Computed values

We ran r²SCAN+U on Sr3PbCu8O8 in P-1 and found that its density is 6.24 g/cm3 and its decomposition energy (negative if stable) is 21 meV atom⁻¹.
When PtSnS in Pca21, No. 29 is calculated with r²SCAN+rVV10, the density is 9.94 g/cm3, the decomposition energy (negative if stable) is -114 meV atom⁻¹ and the E_coh per atom is 4.90 eV atom⁻¹. When PtSnS (orthorhombic) is measured, the density is 10.06 g/cm³ (X-ray density).
We ran DFT (r2SCAN) on Sr4La4Al5TaSi2O24 in P-42m, No. 111 and found that its density is 6.34 g/cm3, its decomposition energy (negative if stable) is 79 meV atom⁻¹ and its E_coh per atom is 6.56 eV atom⁻¹.
We ran DFT (r2SCAN) on Ca2NiS in Cmcm, No. 63 and found that its density is 3.08 g/cm3, its decomposition energy (negative if stable) is 74 meV atom⁻¹, its E_coh per atom is 4.16 eV atom⁻¹ and its density of states at the Fermi level is 0.24 per eV per atom.
When BeAl4S7 in Cc, No. 9 is calculated with DFT (r2SCAN), the density is 2.31 g/cm3, the decomposition energy (negative if stable) is 3 meV atom⁻¹ and the E_coh per atom is 4.48 eV atom⁻¹.
When BaPbFeNbO6 in Pmn21, No. 31 is calculated with DFT (r2SCAN), the density is 7.38 g/cm3, the decomposition energy (negative if stable) is 28 meV atom⁻¹ and the E_coh per atom is 5.70 eV atom⁻¹.
We ran DFT (r2SCAN) on ZnInSe2 in P3m1, No. 156 and found that its density is 5.13 g/cm3 and its E_coh per atom is 2.93 eV atom⁻¹.
When Cu4Ti3O8 in R32, No. 155 is calculated with r²SCAN+U, the density is 4.92 g/cm3.
When glaserite-type Cs3NaMo2O8 is calculated with r²SCAN+rVV10, the density is 4.45 g/cm3, the decomposition energy (negative if stable) is 3 meV atom⁻¹ and the E_coh per atom is 5.04 eV atom⁻¹.
When CaMnO3 in Cmcm, No. 63 is calculated with r²SCAN+U, the density is 4.60 g/cm3 and the decomposition energy (negative if stable) is 44 meV atom⁻¹.
We ran DFT (r2SCAN) on Hf3C2O in C2/m and found that its density is 12.94 g/cm3, its decomposition energy (negative if stable) is 46 meV atom⁻¹, its E_coh per atom is 7.86 eV atom⁻¹ and its density of states at the Fermi level is 0.24 per eV per atom.
When Bi2MnTiO6 in P21, No. 4 is calculated with DFT (r2SCAN), the density is 7.10 g/cm3, the decomposition energy (negative if stable) is 54 meV atom⁻¹ and the E_coh per atom is 4.98 eV atom⁻¹.
We ran DFT (r2SCAN) on SrCu9Au4 in I4/mcm, No. 140 and found that its density is 11.14 g/cm3, its decomposition energy (negative if stable) is 36 meV atom⁻¹, its E_coh per atom is 3.77 eV atom⁻¹ and its density of states at the Fermi level is 0.29 per eV per atom.
When CsHgP in Cmcm, No. 63 is calculated with r²SCAN+rVV10, the density is 5.61 g/cm3, the decomposition energy (negative if stable) is 82 meV atom⁻¹ and the E_coh per atom is 2.07 eV atom⁻¹.
We ran r²SCAN+rVV10 on Ag3Ru5Te10 in P21/c, No. 14 and found that its density is 8.76 g/cm3, its decomposition energy (negative if stable) is 184 meV atom⁻¹, its E_coh per atom is 3.94 eV atom⁻¹ and its density of states at the Fermi level is 0.23 per eV per atom.
When GeSeS in Pmmn is calculated with r²SCAN+D4, the density is 4.22 g/cm3 and the decomposition energy (negative if stable) is 44 meV atom⁻¹. When GeSeS (β) is measured, the density is 3.6 g/cm³ (phase obtained by shock compression).
We ran DFT (r2SCAN) on Zr3SnO8 in P-43m, No. 215 and found that its density is 6.41 g/cm3, its decomposition energy (negative if stable) is 48 meV atom⁻¹ and its E_coh per atom is 6.81 eV atom⁻¹.
When Mn3NF3 in Pm-3m, No. 221 is calculated with r²SCAN+U, the density is 4.53 g/cm3 and the decomposition energy (negative if stable) is 63 meV atom⁻¹.
When Ba3BN3 in Cmcm, No. 63 is calculated with DFT (r2SCAN), the density is 5.24 g/cm3 and the decomposition energy (negative if stable) is 4 meV atom⁻¹.
When 2H-YCuO2 is calculated with r²SCAN+U, the density is 4.99 g/cm3 and the decomposition energy (negative if stable) is 15 meV atom⁻¹.
When InBO2 in P41, No. 76 is calculated with DFT (r2SCAN), the density is 4.30 g/cm3, the decomposition energy (negative if stable) is 76 meV atom⁻¹ and the E_coh per atom is 5.50 eV atom⁻¹.
We ran r²SCAN+rVV10 on ReGaGe in P4/nmm, No. 129 and found that its density is 12.70 g/cm3, its decomposition energy (negative if stable) is 6 meV atom⁻¹ and its E_coh per atom is 5.10 eV atom⁻¹.
When NiCr2O7 in P21/c, No. 14 is calculated with r²SCAN+U, the density is 2.81 g/cm3 and the decomposition energy (negative if stable) is 39 meV atom⁻¹.
We ran r²SCAN+rVV10 on K(BF4)Xe2 in I-4, No. 82 (non-spin-polarized) and found that its density is 2.46 g/cm3 and its E_coh per atom is 3.72 eV atom⁻¹.
When LaMgVO5 in P21/c, No. 14 is calculated with r²SCAN+U, the density is 4.30 g/cm3 and the decomposition energy (negative if stable) is 97 meV atom⁻¹.
We ran DFT (r2SCAN) on BaSn in Cmcm and found that its density is 5.32 g/cm3, its decomposition energy (negative if stable) is -60 meV atom⁻¹, its E_coh per atom is 3.50 eV atom⁻¹ and its density of states at the Fermi level is 0.25 per eV per atom.
We ran r²SCAN+rVV10 on SnGe2Se3 in P3m1, No. 156 and found that its density is 5.71 g/cm3, its decomposition energy (negative if stable) is 62 meV atom⁻¹ and its E_coh per atom is 3.54 eV atom⁻¹.
We ran DFT (r2SCAN) on Sc2SnN in P-3m1, No. 164 and found that its density is 5.40 g/cm3, its decomposition energy (negative if stable) is 138 meV atom⁻¹, its E_coh per atom is 5.31 eV atom⁻¹ and its density of states at the Fermi level is 0.33 per eV per atom.
We ran DFT (r2SCAN) on BaSrPbSi3O9 in P-1, No. 2 and found that its density is 4.79 g/cm3, its decomposition energy (negative if stable) is 21 meV atom⁻¹ and its E_coh per atom is 6.03 eV atom⁻¹.
We ran DFT (r2SCAN) on Sr2MgTeO6 in R-3 and found that its density is 5.65 g/cm3, its decomposition energy (negative if stable) is -64 meV atom⁻¹ and its E_coh per atom is 5.01 eV atom⁻¹.
When Re3CoOs in Pmma, No. 51 is calculated with DFT (r2SCAN), the density is 19.58 g/cm3, the E_coh per atom is 7.12 eV atom⁻¹ and the density of states at the Fermi level is 0.647 per eV per atom.
When VNiGa in F-43m, No. 216 is calculated with DFT (r2SCAN), the density is 7.10 g/cm3, the decomposition energy (negative if stable) is 93 meV atom⁻¹ and the E_coh per atom is 4.31 eV atom⁻¹.